Computed values

HISS predicts that a (100)-oriented GaCu$_{2}$Pt$_{5}$ surface (space group #55) (5.4 Å film) has a D(E) averaged from about 0.2 eV below to about 0.2 eV above E$_{F}$ of 0.469 states/eV per atom.

r2SCAN gives a (11-20)-oriented Hf$_{3}$C$_{2}$ surface (space group #166) (9.8 Å film) a D(E) averaged from about 0.2 eV below to about 0.2 eV above E$_{F}$ of 0.599 states/eV per atom.

HSE06 predicts that a (110)-oriented ordered MgIn$_{0.75}$Ga$_{0.25}$ surface (space group #123) (4.5 Å film) (remark: doubtful) has a D(E) averaged from about 0.2 eV below to about 0.2 eV above E$_{F}$ of 0.310 states/eV per atom.

LDA gives the (100) surface of Zr2Al3 (space group Fdd2) (9.6 Å film) a D(E) averaged from about 0.2 eV below to about 0.2 eV above E$_{F}$ of 0.747 states/eV per atom.

rev-vdW-DF2 predicts that the (11-20) surface of La2RhAs2 (space group P63/mmc) (8.5 Å film) has a D(E) averaged from about 0.2 eV below to about 0.2 eV above E$_{F}$ of 0.714 states/eV per atom.

r2SCAN predicts that a (110)-oriented InNiRuZr surface (space group #216) (9.0 Å film) has a D(E) averaged from about 0.2 eV below to about 0.2 eV above E$_{F}$ of 0.570 states/eV per atom.

r2SCAN+SOC predicts that PtMo$_{2}$Nb (space group #40) has a D(E) averaged from about 0.2 eV below to about 0.2 eV above E$_{F}$ of 1.086 states/eV per atom.

LDA gives a (001)-oriented Al$_{3}$Pt$_{2}$Sr$_{2}$ surface (space group #12) (6.5 Å film) (remark: doubtful) a D(E) averaged from about 0.2 eV below to about 0.2 eV above E$_{F}$ of 0.844 states/eV per atom.

PBEsol predicts that the (110) surface of TiVCrMn (space group P4mm) (6.1 Å film) (remark: doubtful) has a D(E) averaged from about 0.2 eV below to about 0.2 eV above E$_{F}$ of 1.316 states/eV per atom, a spin polarisation in the vicinity of the Fermi level of -16.04 % and a largest local magnetic moment (spin contribution) of 1.446 μ_B.

r2SCAN gives BiCuCa (space group #216) a D(E) averaged from about 0.2 eV below to about 0.2 eV above E$_{F}$ of 0.044 states/eV per atom.

r2SCAN+rVV10 predicts that NiNbHfSi$_{2}$ (space group #12) has a D(E) averaged from about 0.2 eV below to about 0.2 eV above E$_{F}$ of 0.475 states/eV per atom.

r2SCAN predicts that a (100)-oriented AlPtLaSi$_{2}$ surface (space group #107) (10.9 Å film) has a D(E) averaged from about 0.2 eV below to about 0.2 eV above E$_{F}$ of 0.341 states/eV per atom.

r2SCAN+D3(BJ) gives a 2D form of NiSe$_{2}$ (space group #164) (2 layers) a D(E) averaged from about 0.2 eV below to about 0.2 eV above E$_{F}$ of 0.429 states/eV per atom.

BLYP gives a (110)-oriented RhCr surface (space group #123) (5.5 Å film) a D(E) averaged from about 0.2 eV below to about 0.2 eV above E$_{F}$ of 1.640 states/eV per atom, a spin polarisation in the vicinity of the Fermi level of 42.81 % and a largest local magnetic moment (spin contribution) of 3.093 μ_B.

r2SCAN predicts that a (100)-oriented Zn$_{4}$Mg$_{5}$ surface (space group #139) (4.4 Å film) has a D(E) averaged from about 0.2 eV below to about 0.2 eV above E$_{F}$ of 0.474 states/eV per atom.

LDA predicts that a (100)-oriented Sn$_{2}$MgSb$_{2}$ surface (space group #36) (9.5 Å film) has a D(E) averaged from about 0.2 eV below to about 0.2 eV above E$_{F}$ of 0.263 states/eV per atom.

PBEsol gives a (100)-oriented Ag$_{3}$MnSe$_{4}$ surface (space group #121) (8.8 Å film) a D(E) averaged from about 0.2 eV below to about 0.2 eV above E$_{F}$ of 0.349 states/eV per atom, a spin polarisation in the vicinity of the Fermi level of 61.65 % and a largest local magnetic moment (spin contribution) of 3.166 μ_B.

r2SCAN+SOC predicts that the (010) surface of NbRuP (space group Pnma) (3.7 Å film) has a D(E) averaged from about 0.2 eV below to about 0.2 eV above E$_{F}$ of 0.907 states/eV per atom.

PBEsol predicts that a (100)-oriented AuTaHf surface (space group #129) (5.1 Å film) has a D(E) averaged from about 0.2 eV below to about 0.2 eV above E$_{F}$ of 1.014 states/eV per atom.

SOGGA gives a (110)-oriented Mn surface (space group #223) (8.5 Å film) (remark: doubtful) a D(E) averaged from about 0.2 eV below to about 0.2 eV above E$_{F}$ of 1.549 states/eV per atom, a spin polarisation in the vicinity of the Fermi level of 4.83 % and a largest local magnetic moment (spin contribution) of 2.878 μ_B.

r2SCAN predicts that a (10-10)-oriented NiAs-type PdTe surface (7.2 Å film) (remark: doubtful) has a D(E) averaged from about 0.2 eV below to about 0.2 eV above E$_{F}$ of 0.489 states/eV per atom.

PBEsol gives a (001)-oriented MnB surface (space group #63) (17.6 Å film) a D(E) averaged from about 0.2 eV below to about 0.2 eV above E$_{F}$ of 0.542 states/eV per atom, a spin polarisation in the vicinity of the Fermi level of 10.79 % and a largest local magnetic moment (spin contribution) of 2.578 μ_B.

PBEsol gives a (010)-oriented slab of Mo$_{2}$WTa (about 9 Å thick (on the ordered crystal's own axes), with Nb for the outermost Mo) a D(E) averaged from about 0.2 eV below to about 0.2 eV above E$_{F}$ of 0.739 states/eV per atom.

r2SCAN gives a (001)-oriented AlTi$_{2}$O$_{5}$ surface (space group #63) (4.8 Å film) a D(E) averaged from about 0.2 eV below to about 0.2 eV above E$_{F}$ of 0.561 states/eV per atom.

PBEsol predicts that a (11-20)-oriented Sn$_{3}$Au$_{3}$CuIn$_{2}$ surface (space group #156) (4.6 Å film) (remark: doubtful) has a D(E) averaged from about 0.2 eV below to about 0.2 eV above E$_{F}$ of 0.438 states/eV per atom.

HSE12s gives a (010)-oriented TiHf$_{2}$N surface (space group #71) (10.2 Å film) a D(E) averaged from about 0.2 eV below to about 0.2 eV above E$_{F}$ of 0.488 states/eV per atom.

r2SCAN predicts that Al$_{6}$IrSi$_{2}$ (space group #189) has a D(E) averaged from about 0.2 eV below to about 0.2 eV above E$_{F}$ of 0.182 states/eV per atom.

BEEF-vdW predicts that a (100)-oriented Ga$_{2}$Au$_{5}$Ge$_{2}$ surface (space group #12) (10.7 Å film) has a D(E) averaged from about 0.2 eV below to about 0.2 eV above E$_{F}$ of 0.390 states/eV per atom.

HSE06 predicts that a (010)-oriented Au$_{6}$PdMg$_{2}$ surface (space group #12) (7.9 Å film) (remark: doubtful) has a D(E) averaged from about 0.2 eV below to about 0.2 eV above E$_{F}$ of 0.269 states/eV per atom.

rev-vdW-DF2 gives a (100)-oriented IrRuCaSi$_{2}$ surface (space group #119) (8.2 Å film) a D(E) averaged from about 0.2 eV below to about 0.2 eV above E$_{F}$ of 0.572 states/eV per atom.

r2SCAN gives a (010)-oriented Al$_{3}$Cu$_{7}$Ag$_{2}$ surface (space group #44) (5.5 Å film) a D(E) averaged from about 0.2 eV below to about 0.2 eV above E$_{F}$ of 0.354 states/eV per atom.

r2SCAN gives a (11-20)-oriented RhMnAs surface (space group #186) (4.0 Å film) a D(E) averaged from about 0.2 eV below to about 0.2 eV above E$_{F}$ of 0.676 states/eV per atom, a spin polarisation in the vicinity of the Fermi level of -7.87 % and a largest local magnetic moment (spin contribution) of 4.112 μ_B.